DFT results

RuY2Ca, (110) slab, ~10 Å thick, indexed on the ordered crystal's axes, outermost Ca replaced by Ba / r2SCAN / WF 2.53 eV
VNb2TaN4(11-20) slab (space group P-6m2), thickness t = 4.3 Å / HSE06 / WF 3.92 eV
ScRh2Si (space group I4/mmm), (100) surface, 6.2 Å film / PBEsol / WF 4.15 eV
InNiLi2(110) slab (space group F-43m), thickness t = 6.5 Å / PBEsol / WF 3.74 eV
AlBa3N3(11-20) slab (space group P6_3/m), thickness t = 8.0 Å / r2SCAN+D3(BJ)-ATM+SOC / WF 2.27 eV
SrNi4In2 (space group I4/mcm), (101) surface, 8.3 Å film / r2SCAN+rVV10 / WF 3.54 eV
Sr2AgAl (space group P21/m), (010) surface, 4.7 Å film / LDA / WF 2.31 eV
InPd4Pt2(001) slab (space group C2/m), thickness t = 12.5 Å / WC / WF 5.31 eV
TaVMoC2 (space group R3m), (11-20) surface, 4.5 Å film / N12 / WF 3.52 eV
NiRu4Hf5(110) slab (space group P4/mmm), thickness t = 9.0 Å / HISS / WF 4.35 eV
MoReS4 (space group Pc), sheet, 2 layers / optB88-vdW / WF 4.58 eV
Sn5Se6(010) slab (space group C2/m), thickness t = 12.3 Å / LDA / WF 4.65 eV
Au2Ti(101) slab (space group I4/mmm), thickness t = 6.3 Å / vdW-DF2 / WF 4.62 eV
AlCu2PtSc4(11-20) slab (space group R-3m), thickness t = 11.5 Å / HISS / WF 3.70 eV
Mg2Pd3Sb (space group P-3m1), (11-20) surface, 4.5 Å film / r2SCAN+D3(BJ) (remark: doubtful) / WF 4.08 eV
Rh4Cr3(001) slab (space group C2/m), thickness t = 11.6 Å / WC / WF 3.99 eV
AlRhFeHf(110) slab (space group F-43m), thickness t = 10.8 Å / r2SCAN (remark: doubtful) / WF 4.40 eV
In2Au2La(100) slab (space group I4/mmm), thickness t = 8.7 Å / PBEsol / WF 4.09 eV
Sn3NiRh2La3(10-10) slab (space group P-62m), thickness t = 12.9 Å / HSE06 / WF 2.48 eV
WUC2(001) slab (space group Pnma), thickness t = 5.5 Å / SG4 / WF 4.68 eV
Cu2AgSrSb2(10-10) slab (space group P-3m1), thickness t = 11.4 Å / HISS / WF 4.76 eV
CaGa2Sn (space group Pnma), (100) surface, 10.7 Å film / r2SCAN+D3(BJ) / WF 3.71 eV
Ta2Te3 (space group P21/m), sheet, 1 layer / LDA / WF 4.50 eV
W2Sc2C3(001) slab (space group C2/m), thickness t = 15.5 Å / r2SCAN / WF 4.38 eV
Zr2ZnC, (001) film, about 9 Å thick (on the ordered crystal's own axes), with Hg for the outermost Zn / PBEsol / WF 4.01 eV
SiTe (space group P-3m1), 2D sheet, 2L / MS-PBEl / WF 3.65 eV
NiHfGe2(100) slab (space group P4/nmm), thickness t = 9.5 Å / HISS+SOC / WF 4.40 eV
GaAuMg2Sr(100) slab (space group I4mm), thickness t = 4.4 Å / optB88-vdW / WF 3.11 eV
Co8Fe(100) slab (space group I4/mmm), thickness t = 7.4 Å / PBEsol / WF 4.46 eV
Sc3GaO (space group P63/mmc), (10-10) surface, 5.3 Å film / r2SCAN+rVV10 / WF 4.03 eV
In5Ti2(100) slab (space group P4/mbm), thickness t = 5.0 Å / PBEsol / WF 3.92 eV
TaZrSi(100) slab (space group P4/nmm), thickness t = 3.8 Å / vdW-DF3-opt2 / WF 4.02 eV